crystal, symmetry, case, functional, remark, result
Sr2HfNiO6, P4/mmm, -, DFT (LDA), -, electron spin polarization in an energy window around E_F -18.43 %; max. atomic spin moment m_s 0.126 μ_B
PuAl2, Fd-3m, -, hybrid DFT (HSE06), not the ground state, electron spin polarization in an energy window around E_F 56.91 %; max. atomic spin moment m_s 5.267 μ_B
Sr3MnN3, P63/m, under biaxial strain of -1% in the (0001) plane, DFT-PBEsol, doubtful, electron spin polarization in an energy window around E_F 53.55 %
Eu2MgZnAl6, C222, under biaxial strain of +3% in the (100) plane, HISS, -, electron spin polarization in an energy window around E_F -2.08 %; max. atomic spin moment m_s 7.004 μ_B; E(ε) − E(0) 16.22 meV/atom; mean biaxial stress (tension positive) 3.738 GPa
Ti5Al3, I4/mcm, -, DFT-PBEsol, -, electron spin polarization in an energy window around E_F -5.26 %; max. atomic spin moment m_s 0.371 μ_B
full-Heusler ZrCo2Ga, -, -, DFT (LDA), doubtful: the smearing may have much effect on the result, electron spin polarization in an energy window around E_F 9.28 %; max. atomic spin moment m_s 0.194 μ_B
Y2Co6Al3B, P-6m2, -1% uniaxial strain along [0001], DFT (r2SCAN), doubtful, electron spin polarization in an energy window around E_F -41.46 %; E(ε) − E(0) 0.806 meV/atom; applied uniaxial stress (σ > 0 for tension) -1.850 GPa
UAuCu4, F-43m, -, DFT-PBEsol, not the ground state, electron spin polarization in an energy window around E_F 80.28 %
Hf3Co4Al, R-3m, lattice fixed to that of Hf3Ru4Al, DFT-PBEsol, doubtful: two programs disagree under PBEsol, electron spin polarization in an energy window around E_F 46.64 %
ScInGaTiO6, R3, -, DFT (r2SCAN), -, electron spin polarization in an energy window around E_F 93.93 %; max. atomic spin moment m_s 0.721 μ_B
Ti2WPt3, P3m1, at p = 9 GPa, DFT (r2SCAN), -, electron spin polarization in an energy window around E_F 15.68 %; max. atomic spin moment m_s 0.644 μ_B
MnPd3, P63/mmc, -, r2SCAN+rVV10, doubtful, electron spin polarization in an energy window around E_F -53.92 %
TiNb2Mn3, P4/mmm, under uniaxial strain of +3.6% in the [001] direction, vdW-DF, -, electron spin polarization in an energy window around E_F -14.59 %; max. atomic spin moment m_s 0.167 μ_B
MnWP2, P63/mmc, -, WC, doubtful, electron spin polarization in an energy window around E_F -10.24 %
Fe3Co2Ga3, R3m, at 3 GPa, DFT-PBEsol, doubtful, electron spin polarization in an energy window around E_F -18.89 %
FeNi4In5, P4/mmm, -, DFT (r2SCAN), doubtful, electron spin polarization in an energy window around E_F -24.52 %
Co2Ga2Se5, P-3m1, at 3 GPa, rVV10, -, electron spin polarization in an energy window around E_F 90.22 %; max. atomic spin moment m_s 0.993 μ_B
VPt2S4Te2, C2/m, -, r2SCAN+D3(BJ), doubtful, electron spin polarization in an energy window around E_F 57.81 %
FeCo4In5, P4/mmm, -, DFT-PBEsol, doubtful, electron spin polarization in an energy window around E_F -12.38 %
KTlRuF6, F-43m, -, SOGGA11, -, electron spin polarization in an energy window around E_F -100 %; max. atomic spin moment m_s 1.497 μ_B
CeCoAs2, P4/nmm, -, DFT-PBEsol, -, electron spin polarization in an energy window around E_F 29.55 %; max. atomic spin moment m_s 0.589 μ_B
BaRhTeO6, P312, -, optPBE-vdW, -, electron spin polarization in an energy window around E_F -86.43 %; max. atomic spin moment m_s 0.569 μ_B
CmPt2, Fd-3m, at p = 6 GPa, DFT-PBEsol, doubtful, electron spin polarization in an energy window around E_F -9.26 %
CoPt7, Fm-3m, "+2% biaxial strain parallel to (001), zero out-of-plane strain", DFT (r2SCAN), -, electron spin polarization in an energy window around E_F -16.63 %; max. atomic spin moment m_s 2.393 μ_B; orbital magnetic moment of the most magnetic element 0.050 μ_B; E(ε) − E(0) 19.41 meV/atom; mean biaxial stress (tension positive) 9.842 GPa